{"compound": "RbAgZrS3", "space_group": "Cmcm", "method": "a fit to the RPA's screening (on r²SCAN's bands)", "range-separation parameter of the model dielectric function [Å⁻¹]": 1.25}